Calculated properties

## non-crystalline In2O3, In atom (with a share of the trapped electrons; neighbours O at 2.20, 2.22, 2.30, 2.41 and 2.42 Å; nearest metal In at 2.84 Å; 1.85 Å from the defect) at an O vacancy with one H 2.1 Å away (charge -1; as H on metal; the missing O was bonded to 3 In; the metals nearest to the vacant site are In at 1.6 Å, In at 1.8 Å, In at 2.1 Å, In at 3.6 Å and In at 3.8 Å)
r2SCAN meta-GGA results
remark: not checked against measurements; a learned potential made the glass; it may ionize in a larger cell; metals trap two of the electrons, and in HSE06 such forms are almost never as stable as charge +1; without the cell's charged background, about 0.2 eV higher per unit of positive charge; with the core hole its sign may differ
In 1s BE shift (initial state only) vs. mean In BE of the defect-free film: 0.35 eV
initial-state indium 1s core-electron binding energy minus that of the same atom without the defect: 0.34 eV

## non-crystalline In–Ga–Zn oxide with [In]:[Ga]:[Zn] = 1:4:1, In atom (bonded to 5 O; 3.93 Å from the defect) at an O vacancy (charge +2; the missing O was bonded to 2 Ga and 1 Zn; nearest metals Ga at 2.3 Å, Zn at 2.4 Å, Ga at 2.6 Å, Ga at 3.5 Å and Ga at 3.6 Å)
r2SCAN meta-GGA results
remark: not checked against measurements; a learned potential made the glass; without the cell's charged background, about 0.2 eV higher per unit of positive charge; with the core hole its sign may differ
In 1s BE shift (initial state only) vs. mean In BE of the defect-free film: 0.24 eV
initial-state indium 1s core-electron binding energy minus that of the same atom without the defect: 0.01 eV

## amorphous In-Ga-O with In:Ga = 3:1, In atom (bonded to 4 O; 3.92 Å from the defect) at interstitial H (charge -1; as H on metal; nearest metals In at 1.8 Å, In at 2.1 Å, In at 2.3 Å, In at 2.8 Å and In at 3.5 Å)
r2SCAN meta-GGA results
remark: not checked against measurements; a learned potential made the glass; usually not the lowest form at this charge; without the cell's charged background, about 0.2 eV higher per unit of positive charge; with the core hole its sign may differ
In 1s BE shift (initial state only) vs. mean In BE of the defect-free film: 0.38 eV
initial-state indium 1s core-electron binding energy minus that of the same atom without the defect: -0.04 eV

## amorphous In-Ga oxide (In:Ga = 1:1), In atom (with a share of the trapped electrons; neighbours O at 2.09, 2.11 and 2.14 Å; nearest metal In at 2.76 Å; 1.99 Å from the defect) at an O vacancy with one H 3.4 Å away (charge -1; as H on metal; the missing O was bonded to 3 In and 1 Ga; the metals nearest to the vacant site are In at 1.5 Å, In at 2.0 Å, Ga at 2.2 Å, In at 3.3 Å and Ga at 3.6 Å)
r2SCAN meta-GGA results
remark: not checked against measurements; a learned potential made the glass; metals trap two of the electrons, and in HSE06 such forms are almost never as stable as charge +1; without the cell's charged background, about 0.2 eV higher per unit of positive charge; with the core hole its sign may differ
In 1s BE shift (initial state only) vs. mean In BE of the defect-free film: 0.22 eV
initial-state indium 1s core-electron binding energy minus that of the same atom without the defect: 0.24 eV

## amorphous In-Zn-O with In:Zn = 2:1, In atom (bonded to 5 O; 3.82 Å from the defect) at interstitial H (charge +1; as a hydroxyl; nearest metals Zn at 2.4 Å, In at 2.5 Å, Zn at 2.5 Å, In at 2.9 Å and Zn at 3.1 Å)
r2SCAN meta-GGA results
remark: not checked against measurements; a learned potential made the glass; without the cell's charged background, about 0.2 eV higher per unit of positive charge; with the core hole its sign may differ
In 1s BE shift (initial state only) vs. mean In BE of the defect-free film: -0.01 eV
initial-state indium 1s core-electron binding energy minus that of the same atom without the defect: 0.03 eV

## amorphous phase of InGaZnO4 (3 K/ps quench), In atom (neighbours O at 2.03, 2.10, 2.10, 2.29 and 2.36 Å; nearest metal Zn at 3.08 Å; 2.25 Å from the defect) at an O vacancy (charge +2; the missing O was bonded to 1 In and 1 Ga; nearest metals In at 2.3 Å, Zn at 2.9 Å, Ga at 3.1 Å, In at 3.2 Å and In at 3.3 Å)
r2SCAN meta-GGA results
remark: not checked against measurements; a learned potential made the glass; includes a lasting rearrangement of the glass; without the cell's charged background, about 0.2 eV higher per unit of positive charge; with the core hole its sign may differ
In 1s BE shift (initial state only) vs. mean In BE of the defect-free film: 0.77 eV
initial-state indium 1s core-electron binding energy minus that of the same atom without the defect: 0.93 eV

## non-crystalline In–Ga–Zn oxide with [In]:[Ga]:[Zn] = 3:2:1, In atom (bonded to 5 O; 3.41 Å from the defect) at interstitial H (charge -1; as a hydroxyl; nearest metals Ga at 2.3 Å, Ga at 2.6 Å, Zn at 2.6 Å, Ga at 2.7 Å and In at 2.9 Å)
r2SCAN meta-GGA results
remark: not checked against measurements; a learned potential made the glass; it may ionize in a larger cell; metals trap two of the electrons, and in HSE06 such forms are almost never as stable as charge +1; without the cell's charged background, about 0.2 eV higher per unit of positive charge; with the core hole its sign may differ
In 1s BE shift (initial state only) vs. mean In BE of the defect-free film: 0.33 eV
initial-state indium 1s core-electron binding energy minus that of the same atom without the defect: 0.17 eV

## amorphous In-Ga-Zn oxide (In:Ga:Zn = 3:1:1), In atom (neighbours O at 2.06, 2.13, 2.13, 2.14 and 2.23 Å; nearest metal In at 3.14 Å; 2.22 Å from the defect) at an O vacancy (charge +2; the missing O was bonded to 2 In and 1 Ga; nearest metals Ga at 2.1 Å, In at 2.2 Å, In at 2.3 Å, In at 3.1 Å and Zn at 3.4 Å)
r2SCAN meta-GGA results
remark: not checked against measurements; a learned potential made the glass; without the cell's charged background, about 0.2 eV higher per unit of positive charge; with the core hole its sign may differ
In 1s BE shift (initial state only) vs. mean In BE of the defect-free film: 0.18 eV
initial-state indium 1s core-electron binding energy minus that of the same atom without the defect: 0.51 eV

## amorphous In-Ga-O with In:Ga = 2:1, In atom (bonded to 5 O; 3.63 Å from the defect) at interstitial H (charge -1; as H on metal; nearest metals In at 1.8 Å, In at 2.0 Å, Ga at 2.7 Å, In at 3.5 Å and In at 3.6 Å)
r2SCAN meta-GGA results
remark: not checked against measurements; a learned potential made the glass; usually not the lowest form at this charge; includes a lasting rearrangement of the glass; without the cell's charged background, about 0.2 eV higher per unit of positive charge; with the core hole its sign may differ
In 1s BE shift (initial state only) vs. mean In BE of the defect-free film: 0.15 eV
initial-state indium 1s core-electron binding energy minus that of the same atom without the defect: 0.11 eV

## amorphous In-Ga-O with In:Ga = 1:2, In atom (bonded to 6 O; 3.13 Å from the defect) at interstitial H (charge -1; as a hydroxyl; nearest metals Ga at 2.5 Å, Ga at 2.6 Å, In at 2.9 Å, In at 3.1 Å and Ga at 3.3 Å)
r2SCAN meta-GGA results
remark: not checked against measurements; a learned potential made the glass; it may ionize in a larger cell; metals trap two of the electrons, and in HSE06 such forms are almost never as stable as charge +1; without the cell's charged background, about 0.2 eV higher per unit of positive charge; with the core hole its sign may differ
In 1s BE shift (initial state only) vs. mean In BE of the defect-free film: 0.00 eV
initial-state indium 1s core-electron binding energy minus that of the same atom without the defect: 0.17 eV

## non-crystalline In–Ga–Zn oxide with [In]:[Ga]:[Zn] = 2:1:3, In atom (bonded to 5 O; 3.53 Å from the defect) at an O vacancy (charge 0; the missing O was bonded to 1 Ga and 2 Zn; nearest metals Ga at 1.4 Å, Zn at 1.5 Å, Zn at 2.1 Å, Zn at 3.1 Å and In at 3.5 Å)
r2SCAN meta-GGA results
remark: not checked against measurements; a learned potential made the glass; with the core hole its sign may differ
In 1s BE shift (initial state only) vs. mean In BE of the defect-free film: 0.05 eV
initial-state indium 1s core-electron binding energy minus that of the same atom without the defect: -0.02 eV

## amorphous In-Ga-Zn oxide (In:Ga:Zn = 2:3:1), In atom (bonded to 5 O; 2.74 Å from the defect) at interstitial H (charge +1; as a hydroxyl; nearest metals Ga at 2.6 Å, Zn at 2.6 Å, In at 2.7 Å, In at 2.7 Å and In at 2.7 Å)
r2SCAN meta-GGA results
remark: not checked against measurements; a learned potential made the glass; the structure isn't a minimum in HSE06; includes a lasting rearrangement of the glass; without the cell's charged background, about 0.2 eV higher per unit of positive charge; with the core hole its sign may differ
In 1s BE shift (initial state only) vs. mean In BE of the defect-free film: -0.02 eV
initial-state indium 1s core-electron binding energy minus that of the same atom without the defect: -0.15 eV

## amorphous In-Zn oxide (In:Zn = 5:1), In atom (bonded to 5 O; 2.69 Å from the defect) at interstitial H (charge -1; as a hydroxyl; nearest metals Zn at 2.3 Å, Zn at 2.6 Å, In at 2.7 Å, In at 2.7 Å and In at 3.0 Å)
r2SCAN meta-GGA results
remark: not checked against measurements; a learned potential made the glass; it may ionize in a larger cell; metals trap two of the electrons, and in HSE06 such forms are almost never as stable as charge +1; includes a lasting rearrangement of the glass; without the cell's charged background, about 0.2 eV higher per unit of positive charge; with the core hole its sign may differ
In 1s BE shift (initial state only) vs. mean In BE of the defect-free film: 0.47 eV
initial-state indium 1s core-electron binding energy minus that of the same atom without the defect: -0.27 eV

## non-crystalline In–Ga–Zn oxide with [In]:[Ga]:[Zn] = 10:1:1, In atom (bonded to 6 O; 3.72 Å from the defect) at interstitial H (charge -1; as H on metal; nearest metals In at 1.7 Å, Zn at 2.2 Å, Ga at 3.0 Å, In at 3.1 Å and In at 3.5 Å)
r2SCAN meta-GGA results
remark: not checked against measurements; a learned potential made the glass; usually not the lowest form at this charge; includes a lasting rearrangement of the glass; without the cell's charged background, about 0.2 eV higher per unit of positive charge; with the core hole its sign may differ
In 1s BE shift (initial state only) vs. mean In BE of the defect-free film: 0.69 eV
initial-state indium 1s core-electron binding energy minus that of the same atom without the defect: -0.02 eV

## non-crystalline In–Ga–Zn oxide with [In]:[Ga]:[Zn] = 3:1:2, In atom (bonded to 7 O; to 6 O without the defect; 3.12 Å from the defect) at interstitial H (charge -1; as a hydroxyl; nearest metals Zn at 2.6 Å, In at 2.8 Å, Ga at 2.8 Å, In at 2.8 Å and Zn at 2.9 Å)
r2SCAN meta-GGA results
remark: not checked against measurements; a learned potential made the glass; it may ionize in a larger cell; metals trap two of the electrons, and in HSE06 such forms are almost never as stable as charge +1; without the cell's charged background, about 0.2 eV higher per unit of positive charge; with the core hole its sign may differ
In 1s BE shift (initial state only) vs. mean In BE of the defect-free film: 0.13 eV
initial-state indium 1s core-electron binding energy minus that of the same atom without the defect: 0.07 eV